At the HSE06 on r²SCAN geometries level, a Ga atom (neighbours O at 1.86, 1.88 and 1.91 Å; nearest metal Ga at 2.68 Å; 4.28 Å from the defect) with the most spin in its sphere at an O vacancy holding one H (charge 0; as H on metal; the missing O was bonded to 1 Ga and 3 Zn; nearest metals Zn at 1.5 Å, Ga at 2.0 Å, Zn at 2.5 Å, Ga at 3.1 Å and Zn at 3.1 Å) in a-InGaZnO (In:Ga:Zn = 1:3:6) (remark: not checked against measurements; a learned potential made the glass; this method's Ga and In couplings were 30 to 70% too small in two measured radicals; the isotropic part lacks core polarization; this form is never the stable one in HSE06) shows an isotropic hyperfine parameter for ⁶⁹Ga of 2300 MHz, a ⁶⁹Ga hyperfine tensor eigenvalue closest to zero of 2227 MHz, an intermediate-magnitude principal component of the gallium-69 hyperfine interaction of 2228 MHz and a principal ⁶⁹Ga hyperfine coupling constant of largest magnitude of 2446 MHz.

At the HSE06 on r²SCAN geometries level, a Ga atom (neighbours O at 1.85, 1.87 and 1.90 Å; H at 1.63 Å; nearest metal Zn at 2.95 Å; 1.63 Å from the defect) at an O vacancy holding one H (charge 0; as H on metal; the missing O was bonded to 3 Ga; nearest metals Ga at 1.9 Å, Ga at 2.0 Å, Ga at 2.4 Å, Zn at 2.9 Å and Zn at 3.4 Å) in amorphous Ga-Zn oxide (Ga:Zn = 1:1) (remark: not checked against measurements; a learned potential made the glass; it may ionize in a larger cell; this method's Ga and In couplings were 30 to 70% too small in two measured radicals; the isotropic part lacks core polarization; this form is never the stable one in HSE06) shows an isotropic hyperfine parameter for ⁶⁹Ga of 1475 MHz, a ⁶⁹Ga hyperfine tensor eigenvalue closest to zero of 1443 MHz, an intermediate-magnitude principal component of the gallium-69 hyperfine interaction of 1444 MHz and a principal ⁶⁹Ga hyperfine coupling constant of largest magnitude of 1537 MHz.

According to LAK on r²SCAN geometries, a Ga atom (neighbours O at 1.81, 1.84 and 1.86 Å; nearest metal Ga at 2.84 Å; 1.74 Å from the defect) with the most spin in its sphere at an O vacancy with one H 2.3 Å away (charge 0; as H on metal; the missing O was bonded to 3 Ga; the metals nearest to the vacant site are Ga at 1.6 Å, Ga at 1.7 Å, Ga at 1.9 Å, Zn at 3.2 Å and Ga at 3.3 Å) in amorphous Ga-Zn-O with Ga:Zn = 5:1 (remark: not checked against measurements; a learned potential made the glass; the isotropic part lacks core polarization; this form is never the stable one in HSE06) has an isotropic hyperfine parameter for ⁶⁹Ga of 1684 MHz, a ⁶⁹Ga hyperfine tensor eigenvalue closest to zero of 1617 MHz, an intermediate-magnitude principal component of the gallium-69 hyperfine interaction of 1618 MHz and a principal ⁶⁹Ga hyperfine coupling constant of largest magnitude of 1817 MHz.

According to LAK on r²SCAN geometries, a Ga atom (neighbours O at 1.84, 1.85, 1.86, 1.99 and 2.16 Å; nearest metal Zn at 2.98 Å; 4.64 Å from the defect) at an O vacancy (charge +1; the missing O was bonded to 3 Ga; nearest metals Ga at 1.6 Å, Ga at 2.1 Å, Ga at 2.2 Å, Ga at 3.1 Å and Zn at 3.3 Å) in amorphous Ga-Zn-O with Ga:Zn = 2:1 (remark: not checked against measurements; a learned potential made the glass; the isotropic part lacks core polarization; this form is never the stable one in HSE06) has an isotropic hyperfine parameter for ⁶⁹Ga of 30.5 MHz, a ⁶⁹Ga hyperfine tensor eigenvalue closest to zero of 28.2 MHz, an intermediate-magnitude principal component of the gallium-69 hyperfine interaction of 28.5 MHz and a principal ⁶⁹Ga hyperfine coupling constant of largest magnitude of 34.8 MHz.

According to LAK on r²SCAN geometries, a Ga atom (neighbours O at 1.84, 1.84 and 1.89 Å; nearest metal Zn at 2.83 Å; 1.85 Å from the defect) with the most spin in its sphere at an O vacancy holding one H (charge 0; as H on metal; the missing O was bonded to 2 In, 1 Ga and 1 Zn; nearest metals Zn at 1.7 Å, Ga at 1.9 Å, In at 2.3 Å, In at 2.6 Å and In at 3.9 Å) in a-InGaZnO4 (low density, 5.24 g/cc) (remark: not checked against measurements; a learned potential made the glass; the isotropic part lacks core polarization; this form is never the stable one in HSE06) has an isotropic hyperfine parameter for ⁶⁹Ga of 1652 MHz, a ⁶⁹Ga hyperfine tensor eigenvalue closest to zero of 1588 MHz, an intermediate-magnitude principal component of the gallium-69 hyperfine interaction of 1589 MHz and a principal ⁶⁹Ga hyperfine coupling constant of largest magnitude of 1779 MHz.

At the LAK on r²SCAN geometries level, a Ga atom (neighbours O at 1.82, 1.86 and 1.87 Å; nearest metal Zn at 2.97 Å; 1.9 Å from the defect) with the most spin in its sphere at an O vacancy holding one H (charge 0; as H on metal; the missing O was bonded to 1 In, 2 Ga and 1 Zn; nearest metals Ga at 1.9 Å, Zn at 2.1 Å, Ga at 2.5 Å, In at 2.7 Å and Ga at 3.3 Å) in amorphous In-Ga-Zn oxide (In:Ga:Zn = 2:3:1) (remark: not checked against measurements; a learned potential made the glass; it may ionize in a larger cell; the isotropic part lacks core polarization; this form is never the stable one in HSE06) shows an isotropic hyperfine parameter for ⁶⁹Ga of 1563 MHz, a ⁶⁹Ga hyperfine tensor eigenvalue closest to zero of 1511 MHz, an intermediate-magnitude principal component of the gallium-69 hyperfine interaction of 1514 MHz and a principal ⁶⁹Ga hyperfine coupling constant of largest magnitude of 1665 MHz.

At the HSE06 on r²SCAN geometries level, a Ga atom (neighbours O at 1.85, 1.86, 1.86 and 1.89 Å; nearest metal Ga at 3.17 Å; 4.64 Å from the defect) at an O vacancy holding one H (charge 0; as H on metal; the missing O was bonded to 3 Ga; nearest metals Ga at 1.8 Å, Ga at 2.1 Å, Ga at 2.3 Å, Zn at 2.8 Å and Ga at 3.1 Å) in a-InGaZnO (In:Ga:Zn = 1:4:1) (remark: not checked against measurements; a learned potential made the glass; this method's Ga and In couplings were 30 to 70% too small in two measured radicals; the isotropic part lacks core polarization; this form is never the stable one in HSE06) shows an isotropic hyperfine parameter for ⁶⁹Ga of 132 MHz, a ⁶⁹Ga hyperfine tensor eigenvalue closest to zero of 128 MHz, an intermediate-magnitude principal component of the gallium-69 hyperfine interaction of 129 MHz and a principal ⁶⁹Ga hyperfine coupling constant of largest magnitude of 139 MHz.

According to LAK on r²SCAN geometries, a Ga atom (neighbours O at 1.83, 1.83, 1.89 and 1.90 Å; nearest metal Ga at 3.15 Å; 4.43 Å from the defect) at an O vacancy holding one H (charge 0; as H on metal; the missing O was bonded to 2 Ga and 1 Zn; nearest metals Ga at 1.8 Å, Ga at 1.8 Å, Zn at 1.9 Å, Zn at 3.3 Å and Zn at 3.4 Å) in amorphous Ga-Zn-O with Ga:Zn = 1:5 (remark: not checked against measurements; a learned potential made the glass; it may ionize in a larger cell; the isotropic part lacks core polarization; this form is never the stable one in HSE06) has an isotropic hyperfine parameter for ⁶⁹Ga of 42.0 MHz, a ⁶⁹Ga hyperfine tensor eigenvalue closest to zero of 40.4 MHz, an intermediate-magnitude principal component of the gallium-69 hyperfine interaction of 40.9 MHz and a principal ⁶⁹Ga hyperfine coupling constant of largest magnitude of 44.6 MHz.

At the LAK on r²SCAN geometries level, a Ga atom (neighbours O at 1.81, 1.85, 1.86 and 1.91 Å; nearest metal Zn at 2.77 Å; 4.57 Å from the defect) at an O vacancy holding one H (charge 0; as H on metal; the missing O was bonded to 2 Ga and 1 Zn; nearest metals Ga at 1.7 Å, Ga at 2.0 Å, Zn at 2.1 Å, Zn at 2.5 Å and Zn at 3.4 Å) in amorphous Ga-Zn-O with Ga:Zn = 1:2 (remark: not checked against measurements; a learned potential made the glass; the isotropic part lacks core polarization; this form is never the stable one in HSE06) shows an isotropic hyperfine parameter for ⁶⁹Ga of 46.8 MHz, a ⁶⁹Ga hyperfine tensor eigenvalue closest to zero of 44.7 MHz, an intermediate-magnitude principal component of the gallium-69 hyperfine interaction of 45.1 MHz and a principal ⁶⁹Ga hyperfine coupling constant of largest magnitude of 50.5 MHz.

At the r2SCAN level, the metal with the most spin at an O vacancy holding one H (charge 0; with one electron trapped on metals) in a-InGaZnO (In:Ga:Zn = 2:1:2) (remark: not checked against measurements; a learned potential made the glass; this method's Ga and In couplings were 30 to 70% too small in two measured radicals; the isotropic part lacks core polarization; such forms are almost never the stable ones; most sites may ionize in a larger cell) shows a ⟨A_iso(⁶⁹Ga)⟩ over 4 sites where that is Ga of 2586 MHz, a lowest isotropic hyperfine coupling of gallium-69 over 4 sites where that is Ga of 1465 MHz, a maximum isotropic hyperfine coupling constant of ⁶⁹Ga over 4 sites where that is Ga of 3567 MHz and a scatter (1σ) of the isotropic ⁶⁹Ga hyperfine coupling over 4 sites where that is Ga of 887 MHz.

At the r2SCAN level, the metal with the most spin at an O vacancy holding one H (charge 0; with one electron trapped on metals) in a-InGaZnO (In:Ga:Zn = 1:1:2) (remark: not checked against measurements; a learned potential made the glass; this method's Ga and In couplings were 30 to 70% too small in two measured radicals; the isotropic part lacks core polarization; such forms are almost never the stable ones; some sites may ionize in a larger cell; most sites have a separate and much higher structure than the next lower charge's) shows a ⟨A_iso(⁶⁹Ga)⟩ over 7 sites where that is Ga of 1829 MHz, a lowest isotropic hyperfine coupling of gallium-69 over 7 sites where that is Ga of 811 MHz, a maximum isotropic hyperfine coupling constant of ⁶⁹Ga over 7 sites where that is Ga of 3445 MHz and a scatter (1σ) of the isotropic ⁶⁹Ga hyperfine coupling over 7 sites where that is Ga of 1132 MHz.

At the LAK on r²SCAN geometries level, a Ga atom (neighbours O at 1.84, 1.85, 1.86 and 1.91 Å; nearest metal In at 2.92 Å; 3.78 Å from the defect) at an O vacancy holding one H (charge 0; as H on metal; the missing O was bonded to 1 In and 2 Ga; nearest metals Ga at 2.0 Å, Ga at 2.3 Å, In at 2.4 Å, In at 2.7 Å and In at 3.5 Å) in amorphous In-Ga-O with In:Ga = 1:1 (remark: not checked against measurements; a learned potential made the glass; the isotropic part lacks core polarization; this form is never the stable one in HSE06) shows an isotropic hyperfine parameter for ⁶⁹Ga of 79.8 MHz, a ⁶⁹Ga hyperfine tensor eigenvalue closest to zero of 74.9 MHz, an intermediate-magnitude principal component of the gallium-69 hyperfine interaction of 75.2 MHz and a principal ⁶⁹Ga hyperfine coupling constant of largest magnitude of 89.3 MHz.

At the LAK on r²SCAN geometries level, a Ga atom (neighbours O at 1.88, 1.93 and 1.94 Å; H at 1.54 Å; nearest metal Ga at 2.76 Å; 1.54 Å from the defect) at an O vacancy holding one H (charge 0; as H on metal; the missing O was bonded to 3 Ga; nearest metals Ga at 1.6 Å, Ga at 1.8 Å, Ga at 2.3 Å, Ga at 3.3 Å and Ga at 3.7 Å) in Ga2O3 in the amorphous phase (remark: not checked against measurements; a learned potential made the glass; the isotropic part lacks core polarization; this form is never the stable one in HSE06) shows an isotropic hyperfine parameter for ⁶⁹Ga of -125 MHz, a ⁶⁹Ga hyperfine tensor eigenvalue closest to zero of -86.0 MHz, an intermediate-magnitude principal component of the gallium-69 hyperfine interaction of -143 MHz and a principal ⁶⁹Ga hyperfine coupling constant of largest magnitude of -145 MHz.

At the LAK on r²SCAN geometries level, a Ga atom (neighbours O at 1.82, 1.86, 1.87 and 1.94 Å; nearest metal Ga at 2.99 Å; 4.05 Å from the defect) at an O vacancy holding one H (charge 0; as H on metal; the missing O was bonded to 3 Ga; nearest metals Ga at 2.1 Å, Ga at 2.3 Å, Ga at 2.5 Å, Ga at 3.2 Å and In at 3.4 Å) in amorphous In-Ga-O with In:Ga = 1:5 (remark: not checked against measurements; a learned potential made the glass; the isotropic part lacks core polarization; this form is never the stable one in HSE06) shows an isotropic hyperfine parameter for ⁶⁹Ga of 215 MHz, a ⁶⁹Ga hyperfine tensor eigenvalue closest to zero of 196 MHz, an intermediate-magnitude principal component of the gallium-69 hyperfine interaction of 198 MHz and a principal ⁶⁹Ga hyperfine coupling constant of largest magnitude of 251 MHz.

At the r2SCAN level, a Ga atom (neighbours O at 1.86, 1.88, 1.89 and 1.89 Å; H at 2.06 Å; nearest metal Ga at 3.13 Å; 2.06 Å from the defect) at an O vacancy with one H 3.7 Å away (charge 0; as H on metal; the missing O was bonded to 3 Ga; the metals nearest to the vacant site are Ga at 1.8 Å, Ga at 1.9 Å, In at 2.7 Å, Ga at 2.9 Å and Ga at 3.8 Å) in amorphous In-Ga-O with In:Ga = 1:2 (remark: not checked against measurements; a learned potential made the glass; this method's Ga and In couplings were 30 to 70% too small in two measured radicals; the isotropic part lacks core polarization; this form is never the stable one in HSE06) shows an isotropic hyperfine parameter for ⁶⁹Ga of 175 MHz, a ⁶⁹Ga hyperfine tensor eigenvalue closest to zero of 169 MHz, an intermediate-magnitude principal component of the gallium-69 hyperfine interaction of 169 MHz and a principal ⁶⁹Ga hyperfine coupling constant of largest magnitude of 186 MHz.

According to r2SCAN, a Ga atom (neighbours O at 1.84, 1.92 and 1.93 Å; nearest metal Ga at 2.85 Å; 3.09 Å from the defect) with the most spin in its sphere at an O vacancy holding one H (charge 0; as H on metal; the missing O was bonded to 1 In and 2 Ga; nearest metals Ga at 1.8 Å, Ga at 2.3 Å, Ga at 3.1 Å, In at 3.4 Å and Ga at 3.5 Å) in a-InGaZnO (In:Ga:Zn = 1:2:1) (remark: not checked against measurements; a learned potential made the glass; this method's Ga and In couplings were 30 to 70% too small in two measured radicals; the isotropic part lacks core polarization; this form is never the stable one in HSE06) has an isotropic hyperfine parameter for ⁶⁹Ga of 4035 MHz, a ⁶⁹Ga hyperfine tensor eigenvalue closest to zero of 3955 MHz, an intermediate-magnitude principal component of the gallium-69 hyperfine interaction of 3956 MHz and a principal ⁶⁹Ga hyperfine coupling constant of largest magnitude of 4196 MHz.